Q: What does r2SCAN+rVV10 give for CsMgSbAs (No. 139)?
A: The density is 4.38 g/cc, the formation energy ΔE$_{cp}$ relative to the most competing phases is 100 meV per atom, the atomisation energy per atom is 2.68 eV atom⁻¹ and the DOS(E$_{F}$) is 0.66 per eV per atom.

Q: What does r²SCAN give for CaCu$_{2}$In (No. 225)?
A: The density is 6.40 g/cc, the formation energy ΔE$_{cp}$ relative to the most competing phases is 164 meV per atom, the atomisation energy per atom is 3.21 eV atom⁻¹ and the DOS(E$_{F}$) is 0.43 per eV per atom.

Task: estimate the r²SCAN result for rhombohedral BaTiO3 (R3m).
Answer: density 5.94 g/cc, formation energy ΔE$_{cp}$ relative to the most competing phases -41 meV per atom and atomisation energy per atom 6.46 eV atom⁻¹
In the lab, BaTiO3 (P4mm) shows a density of 6.02 g/cm³ (300 K).

Q: What does r²SCAN give for La$_{2}$Cu$_{2}$O$_{5}$ (No. 55)?
A: The density is 7.21 g/cc, the formation energy ΔE$_{cp}$ relative to the most competing phases is 11 meV per atom and the atomisation energy per atom is 5.71 eV atom⁻¹.

Q: What does r2SCAN+rVV10 give for BiAu3O2Br2 (C2/m)?
A: The density is 9.59 g/cc, the formation energy ΔE$_{cp}$ relative to the most competing phases is 208 meV per atom and the atomisation energy per atom is 3.17 eV atom⁻¹.

Task: estimate the r2SCAN+rVV10 result for ThI2Br2 (Imma).
Answer: density 5.94 g/cc, formation energy ΔE$_{cp}$ relative to the most competing phases 16 meV per atom and atomisation energy per atom 4.12 eV atom⁻¹

Q: What does GGA-PBEsol give for V$_{4}$Ru$_{2}$N (No. 227)?
A: The density is 8.27 g/cc and the DOS(E$_{F}$) is 0.97 per eV per atom.

Q: What does r²SCAN give for Tl$_{2}$Mn$_{3}$Se$_{4}$ (No. 132)?
A: The density is 6.24 g/cc, the formation energy ΔE$_{cp}$ relative to the most competing phases is 9 meV per atom and the atomisation energy per atom is 3.45 eV atom⁻¹.

Q: What does r²SCAN give for CaLuMnGe$_{2}$ (No. 63)?
A: The density is 6.52 g/cc, the formation energy ΔE$_{cp}$ relative to the most competing phases is 67 meV per atom, the atomisation energy per atom is 4.14 eV atom⁻¹ and the DOS(E$_{F}$) is 0.37 per eV per atom.

Q: What does GGA-PBE give for Nd$_{3}$CoNi$_{2}$Ga$_{3}$ (No. 174)?
A: The density is 7.87 g/cc, the formation energy ΔE$_{cp}$ relative to the most competing phases is 27 meV per atom and the DOS(E$_{F}$) is 0.72 per eV per atom.

Q: What does r²SCAN give for CsMn4As3 (P4/mmm)?
A: The density is 5.04 g/cc, the formation energy ΔE$_{cp}$ relative to the most competing phases is -67 meV per atom and the atomisation energy per atom is 3.36 eV atom⁻¹.

Task: estimate the GGA-PBE result for LuB$_{2}$C$_{2}$ (No. 127).
Answer: density 7.49 g/cc, formation energy ΔE$_{cp}$ relative to the most competing phases 40 meV per atom, atomisation energy per atom 6.87 eV atom⁻¹ and DOS(E$_{F}$) 0.16 per eV per atom